DFT results

At the HSE06 level, Ag6Al [I4/mmm] shows a computed band gap of 0.00 eV. According to r²SCAN+D3(BJ), Bi$_\text{Se}$ (site 9 of 9) in Ta$_4$MoSSe$_9$ [Cm] (1 of 27 replaced) has a density of states within about 0.4 eV of the Fermi level of 0.634 states/eV per atom. According to HSE06, the (001) BaAg$_2$GeS$_4$ surface [I222] (film thickness 15.9 Å) has a surface energy of 0.27 J/m2. At the r²SCAN+D3(BJ) level, Nb$_\text{Hf}$ in HfZr$_2$SnSe$_8$ [P-3m1] (1 of 4 replaced) shows a lattice constant a of 3.777 Å, a lattice constant c of 24.73 Å, a mean distance from the doped site to its 6 nearest neighbours of 2.643 Å and a change in volume per atom of -0.757 %.